{"compound": "Rb₂N₂Te", "space_group": "#15", "method": "DFT-HSE06", "calculated electronic band gap [eV]": 2.62}
{"compound": "Zr4Cu", "space_group": "I4/m", "method": "DFT-r2SCAN", "Zr 4d orbital occupancy per atom": 3.1, "zirconium 4d band centre (filled states only, Fermi level at zero) [eV]": -1.45, "Cu 3d orbital occupancy per atom": 9.7, "copper 3d band centre (filled states only, Fermi level at zero) [eV]": -3.48}
{"compound": "Sc₅Ge₂Bi₂", "space_group": "#64", "method": "DFT-r2SCAN", "worst-axis resistivity scaling figure of merit ρ0 × λ [×10⁻¹⁶ Ω m²]": 80.4}
{"compound": "Na₂CeP₂", "space_group": "#164", "method": "DFT-r2SCAN", "minimum sodium–phosphorus bond distance d_min [angstrom]": 2.82, "minimum cerium–phosphorus bond distance d_min [angstrom]": 2.90}
{"compound": "Ca₂Pt₄Ga₃Si", "space_group": "#115", "method": "DFT-r2SCAN", "Si 3p orbital occupancy per atom": 2.9, "silicon 3p band centre (filled states only, Fermi level at zero) [eV]": -3.92}
{"compound": "Ba₂SrAs₄", "space_group": "#43", "method": "DFT-HSE06", "calculated Eg^dir [eV]": 1.21, "bandgap calculated with spin–orbit coupling (SOC) [eV]": 1.15}
{"compound": "Sc₂(HPO₃)₃", "space_group": "#176", "method": "DFT-r2SCAN", "⟨q_Bader⟩(Sc) [e]": 2.21, "⟨q_Bader⟩(H) [e]": -0.59, "⟨q_Bader⟩(P) [e]": 3.70, "⟨q_Bader⟩(O) [e]": -1.53}
{"compound": "CsErGeTe₃", "space_group": "#11", "method": "r2SCAN+rVV10", "mh* along b [m₀]": 0.44, "[101] hole mass [m₀]": 1.3, "hole mass 14° off [10−1] [m₀]": 17}
{"compound": "La₂CoCuAu", "space_group": "#63", "method": "DFT-r2SCAN", "La 5d projected DOS at the Fermi level (states/eV per La atom)": 1.03, "La 4f projected DOS at the Fermi level (states/eV per La atom)": 0.098, "Co 3d projected DOS at the Fermi level (states/eV per Co atom)": 0.82, "Cu 3d projected DOS at the Fermi level (states/eV per Cu atom)": 0.085, "Au 5d projected DOS at the Fermi level (states/eV per Au atom)": 0.060}
{"compound": "Sr₂LaGa₄", "space_group": "#71", "method": "DFT-r2SCAN", "absolute value of eQV_zz/h at the lanthanum nucleus [MHz]": 11.7, "highest NQR transition frequency for La [MHz]": 2.50}
{"compound": "Ba₂PdGa₃Al₄", "space_group": "#115", "method": "DFT-r2SCAN", "electric field gradient (EFG) Vzz at barium nuclei [×10²¹ V/m²]": -2.58, "η of the EFG at Ba": 0.70, "absolute value of eQV_zz/h at the barium nucleus [MHz]": 14.7, "highest NQR transition frequency for Ba [MHz]": 7.94, "electric field gradient (EFG) Vzz at palladium nuclei [×10²¹ V/m²]": 1.21, "η of the EFG at Pd": 0.00}
{"compound": "ZrIrCu₂", "space_group": "#139", "method": "DFT-r2SCAN", "shortest Cu–Cu distance [angstrom]": 2.69, "minimum zirconium–iridium bond distance d_min [angstrom]": 2.69}
{"compound": "MnZn₂Al", "space_group": "#123", "method": "DFT-r2SCAN", "worst-axis resistivity scaling figure of merit ρ0 × λ [×10⁻¹⁶ Ω m²]": 12.2, "transport spin polarization Pt [%]": 43}
{"compound": "BaSrYWO6", "space_group": "P2", "method": "r2SCAN+U", "μ_0M_s [T]": 0.080}
{"compound": "V₂Se₃", "space_group": "#11", "method": "DFT-HSE06", "calculated Eg^dir [eV]": 1.07}
{"compound": "Mg₅PdAg₆", "space_group": "#71", "method": "DFT-r2SCAN", "imaginary dielectric function ε2 (interband only) at 0.5 eV": 119, "imaginary dielectric function ε2 (interband only) at 0.75 eV": 49, "imaginary dielectric function ε2 (interband only) at 1 eV": 21, "imaginary dielectric function ε2 (interband only) at 1.25 eV": 10, "imaginary dielectric function ε2 (interband only) at 1.5 eV": 6.6, "imaginary dielectric function ε2 (interband only) at 2 eV": 6.2}
{"compound": "MgAl₂", "space_group": "#141", "method": "DFT-r2SCAN", "Al 3p projected DOS at the Fermi level (states/eV per Al atom)": 0.34}
{"compound": "Ba₂LaRuO₆", "space_group": "#148", "method": "DFT-r2SCAN", "calculated electronic band gap [eV]": 1.16}
{"compound": "Ra2FePuO6", "space_group": "Fm-3m", "method": "r2SCAN+U", "minimum iron–oxygen bond distance d_min [angstrom]": 2.06, "minimum plutonium–oxygen bond distance d_min [angstrom]": 2.15, "minimum radium–oxygen bond distance d_min [angstrom]": 2.98}
{"compound": "Mg5TiIn2", "space_group": "Amm2", "method": "DFT-r2SCAN", "plasma energy ħω_p [eV]": 2.88, "r.m.s. Fermi speed [×10⁵ m/s]": 4.33, "ρλ [×10⁻¹⁶ Ω m²]": 27.8, "minimum plasma energy ħω_p [eV]": 2.71, "maximum Drude plasma frequency [eV]": 3.05, "ρλ along the most favorable axis [×10⁻¹⁶ Ω m²]": 24.7}
{"compound": "Y8Sn5Bi", "space_group": "I-4", "method": "DFT-r2SCAN", "ΔHf [eV/atom]": -0.90}
{"compound": "rocksalt NbC", "method": "DFT-r2SCAN", "imaginary dielectric function ε2 (interband only) at 3 eV": 8.7, "imaginary dielectric function ε2 (interband only) at 5 eV": 13}
{"compound": "B2 FeCo", "space_group": "Pm-3m", "method": "DFT-r2SCAN", "unscreened Drude plasma frequency ħω_p [eV]": 7.14, "lowest volume plasmon energy Ep [eV]": 8.83, "quasi-static Q_LSPR (−ε1/ε2) at 633 nm": 0.05, "opaque-surface solar absorptance α_sol [%]": 38, "visible transmittance T_vis at a film thickness of 10 nm [%]": 25, "avg. Im ε_inter for λ from 800 to 2500 nm": 12}
{"compound": "Sr₃NiInO₆", "space_group": "#15", "method": "r2SCAN+U", "C46 [GPa]": -11.3}